Within r2SCAN+rVV10, Gd-doped wurtzite GaN with Gd on 8.33% of cation sites ((0001) film, in-plane biaxial strain +2%, a single quasi-random Ga44Gd4N48 configuration, best (lowest) unconstrained path found for reversing P in 48 f.u.) (remark: not checked against measurements) is found to have a switching barrier of 91.0 meV per formula unit.

Within LAK on r2SCAN geometries, an H atom (of a hydroxyl; nearest O at 0.980 and 1.89 Å; its O has In at 2.26 Å (which has 6 O), In at 2.28 Å (5 O), In at 2.33 Å (6 O)) at interstitial H (charge +1; as a hydroxyl; nearest metals In at 2.7 Å, In at 2.7 Å, Ga at 2.8 Å, In at 2.8 Å and In at 2.9 Å) in amorphous In-Ga oxide (In:Ga = 1:1) (remark: such values missed their lab check, which had only other elements; a learned potential made the glass; includes a lasting rearrangement of the glass) is found to have a quadrupole coupling C_Q of ²H of 0.250 MHz and a field-gradient asymmetry η of 0.04.

Within harmonic transition-state theory on RPBE//rev-vdW-DF2, the reaction Hdmap* → dmap* + H* on Ni(111) (Hdmap: 1-dimethylamino-2-propanol, dmap: 1-dimethylamino-2-propoxide) is found to have a log10 of the backward rate constant in s⁻¹ (300 °C, per site at unit coverages) of 2.7 and a log10 of the reaction probability per collision from the gas (300 °C) of -15.8.

the aqueous cleavage of the Si-Sn bond of Si(OH)3-SnH3 (a cluster model of SiGeSn) by OH⁻ (3 further explicit waters, etchant at 1 mol/L, associative path) was studied in ωB97M-V/C-PCM//B3LYP-D4 (remark: this method missed its lab check), where its Gibbs energy barrier at 25 °C (largest rise from the reactants or any minimum reached first) equals 50.5 kJ/mol and its log10 of the Eyring rate per bond in s⁻¹ (25 °C, 1 mol/L of etchant) equals 4.0.

Within rev-vdW-DF2, MoO2Br2* → MoO2Br* + Br* on Mo(110) precovered with 7.1 NH/nm² (1.12 nm² surface supercell) (remark: this method missed its lab check on clean surfaces' barriers; the layer has a lower arrangement that the search missed; the layer rearranges into a higher form than its reference, and a lower one may exist; the search may have missed a lower arrangement of the layer) is found to have an energy of the transition state relative to the gas-phase reactant of -4.24 eV and an energy of the transition state less that on the clean surface, both relative to the gas of 0.94 eV.

The reaction O-WF5* + SiH4 → O-WHF4* + SiH3F (ligand swap with a co-reactant; following O-H* + WF6 → O-WF5* + HF; the grafted W is bonded to one O of the surface) on SiO2(101) surface (α-cristobalite) bearing 4.9 OH/nm² as single silanols (surface cell area 1.63 nm²) was studied in rev-vdW-DF2//r2SCAN+rVV10 (remark: not checked against measurements), where its activation barrier (from the adsorbed state) equals 1.05 eV, its transition-state energy (relative to the separated reactants) equals 0.82 eV, its reverse barrier (from the adsorbed products) equals 0.53 eV and its overall barrier (largest rise from any state to a later one, desorption included) equals 1.05 eV.

Within r2SCAN+rVV10, the reaction Si-O + HF → Si-F + H-O of one molecule with one Si-O bond in vitreous MgSiO3 (at one 1.62 Å bond picked as typical, with the attacked Si bonded to 4 O, and the leaving O to 1 Si and 2 Mg at angles of 98° and 130° to the bond, in the product) (remark: a learned potential made the glass; other bonds change too) is found to have a distance from the attacked Si to the leaving O of 3.27 Å, a distance from the attacked Si to the molecule's F of 1.62 Å, a distance from the molecule's F to the transferred H of 3.38 Å and a distance from the leaving O to the transferred H of 0.97 Å.

Within r2SCAN+rVV10, a ferroelectric Pca2_1 ZrO2(001) film sandwiched between O-terminated IrO2(100) electrodes under short-circuit conditions (8 cation planes thick, rutile IrO2 strained to fit the film, single domain, polarization counted from cubic fluorite, polarity named as it started, planes counted from the interface that the polarization points away from) (remark: not checked against measurements; the film didn't stay uniform, so its phase and any polarization are only the starting ones; an electrode reconstructed; an interface reacted) is found to have a mean cation Bader charge in cation plane 7 of 2.67 e and a mean cation Bader charge in cation plane 8 of 2.65 e.

Zn segregated at the Σ3 (112)[1-10] symmetric tilt grain boundary in fcc Cu (1 solute atom per 0.63 nm²) was studied in PBEsol (remark: only its sign in r2SCAN was checked against measurements), where its Rice-Wang change in the work of separation per solute atom (negative if embrittling) (solute at its most stable site on either fracture surface) equals -0.24 eV.

N on O's site in amorphous InGaZnO4 (at an O site originally bonded to Ga at 1.93 Å, Zn at 1.95 Å, Ga at 1.97 Å) was studied in r2SCAN (remark: a learned potential made the glass; not checked against measurements, and a related check on crystals missed; a single hole may be bound too weakly; one site in one model; includes a lasting rearrangement of the glass), where its effective correlation energy U equals 0.91 eV.

the hcp Ru(0001) / 7 atomic planes of N-terminated rock-salt TaN(111) / hcp Ru(0001) junction (listed from the bottom up, matched at 4:3:4 surface cells, strained by up to 0.3%, each crystal's close-packed rows turned from the last one's by 30° then 30°) was studied in RPBE (remark: the same calculation in r2SCAN missed its lab check; an idealized interface), where its work of adhesion (between the TaN and the upper Ru) equals 1.07 J/m².

The reaction O-H* + RuCpEt(CO)2 → O-RuEt(CO)2* + CpH (RuCpEt(CO)2 = dicarbonyl(cyclopentadienyl)(ethyl)ruthenium) on β-Si3N4(0001) with 6.0 × 10¹⁴ cm⁻² OH and 6.0 × 10¹⁴ cm⁻² NH (1.50 nm² surface unit cell) was studied in optB88-vdW//r2SCAN+rVV10 (remark: r2SCAN+rVV10 missed its lab check on barriers; the slab has a lower form), where its activation barrier (from the adsorbed state) equals 1.55 eV and its transition-state energy (relative to the separated reactants) equals 0.73 eV.

the gas-phase dissociative electron attachment e⁻ + PO2Br → PO2⁻ + Br was studied in r2SCAN-D4//ωB97X-D3(BJ) (remark: not checked against measurements), where its thermochemical threshold energy at 0 K equals -0.27 eV.

Tricarbonyl(trimethylenemethane)ruthenium adsorbed on a full inhibitor layer of acetic acid (bound by AcOH → C2H3O2* + ½ H2; 6.8 per nm²), less one molecule per cell, on clean Co(0001) surface (1.47 nm² supercell, gas pressure 10 Pa) was studied in transition-state theory on optB88-vdW//r2SCAN+rVV10 (remark: not checked against measurements; with estimated vibrations), where its log10 of the equilibrium fractional coverage by the intact molecule, ignoring reactions (250 °C) equals -6.2.

An H atom (neighbours Zn at 1.62 Å (which has 3 O), Zn at 1.74 Å (3 O); nearest O at 2.55 and 2.61 Å; H at 2.19 Å) at an O vacancy holding two H (charge 0; as two H on metals; the missing O was bonded to 1 In, 1 Ga and 2 Zn; nearest metals Ga at 1.9 Å, Zn at 2.1 Å, Zn at 2.1 Å, In at 2.4 Å and Zn at 3.3 Å) in amorphous In-Ga-Zn oxide (In:Ga:Zn = 2:1:3) was studied in LAK on r2SCAN geometries (remark: such values missed their lab check, which had only other elements; a learned potential made the glass), where its quadrupole coupling C_Q of ²H equals 0.082 MHz and its field-gradient asymmetry η equals 0.11.

Within CCSD(T)//PBE0-D3(BJ), the gas-phase reaction InMe2(NHiPr) → InHMe2 + HN=CMe2 (remark: not checked against measurements) is found to have a reaction enthalpy at 298 K of 101.9 kJ/mol.